Computed values

Si(100)-(2×1), with one NH2 and one H on each dimer, and every NH2 on the same side of the row, reaction N-H* + MoO2Cl2 → N-MoO2Cl* + HCl (first ligand exchange), 1.18 nm² cell; transition-state theory on HSE06-D3(BJ)//r²SCAN+rVV10 with a ωB97M-V cluster correction (remark: r2SCAN+rVV10 missed its lab check on barriers; the products lie above the transition state); log₁₀ of the rate of crossing the barrier from the gas, per free site, in s⁻¹, at p = 1 Torr and T = 400 °C: 4.4; log k (base 10, s⁻¹) referenced to the adsorbed state, T = 100 °C: 5.1; log k (base 10, s⁻¹) referenced to the adsorbed state, T = 200 °C: 6.6; log k (base 10, s⁻¹) referenced to the adsorbed state, T = 300 °C: 7.6; log k (base 10, s⁻¹) referenced to the adsorbed state, T = 400 °C: 8.3